First-principles data

formula & symmetry & case & theory & remark & result \\
\hline
monoclinic HfO2 & P21/c & complex formed by a carbon atom occupying an oxygen lattice site and a niobium atom occupying a hafnium lattice site, charge -2, spin 1/2, on the O site with 4 Hf at a mean 2.20 Å, about C1 symmetry, nucleus: C with 1 Nb at 1.99 Å and 3 Hf at 2.15 to 2.20 Å, part of the defect, 1.99 Å from the atom with the most spin & DD-PBE0 on HSE06 geometries & - & isotropic ¹³C hyperfine coupling constant -12.7 MHz; axial component b of the carbon-13 hyperfine tensor (A∥ = a + 2b) -2.96 MHz; atomic spin population (Voronoi partitioning) 0.002 electrons \\
SiO2(101) (α-cristobalite, 4.9 single silanols/nm²) & - & band of the O-H stretch of weakly hydrogen-bonded OH bonded to Si (one mode per cell) at the reacting site after the step O-H* + SiMe3(NEt2) → O-SiMe2(NEt2)* + CH4, simulation cell of 1.6 nm² & r2SCAN+rVV10 & the product may have lower forms & average length of the bonds undergoing the stretching vibration 0.967 Å; Cartesian interatomic force constant along the bond 47.5 eV/Å²; H···O H-bond distance 2.31 Å \\
the second transition state in the aqueous cleavage of the Si-H bond of Si(SiH3)3-H (a cluster model of silicon) by OH⁻ & - & 6 further explicit waters, etchant at 1 mol/L, associative path; at this point: Si-H breaks and H transfer & ωB97M-V/SMD//B3LYP-D4 & - & Si–H(leaving group) Wiberg bond index 0.09; central Si atomic charge (IAO) 0.52 e; IAO charge q(H) of the leaving atom -0.41 e \\
θ-Al2O3 & C2/m & Ga_i diffusion, path: the lowest for long-range travel along one line, charge +3 & HSE06 & a rival form or path lies close; not checked against measurements & ΔP_min, lowest principal value of the transition-state elastic dipole tensor less the orientational average of the ground-state one (P > 0 for expansion) -5.3 eV; intermediate principal value of the saddle-point elastic dipole tensor relative to the orientation-averaged ground state (positive = expansive) -2.4 eV; highest principal value of the activation elastic dipole tensor (saddle point minus orientation-averaged ground state, positive for expansion) 5.1 eV \\